{"compound": "Gd3ScO6 (21-34)", "space_group": "R-3", "system": "terminated by GdO over GdO and O", "method": "r2SCAN", "filled surface states above valence top [eV]": 0.64, "empty surface states below conduction bottom [eV]": 1.10, "tensile surface stress averaged over directions [N/m]": 0.2}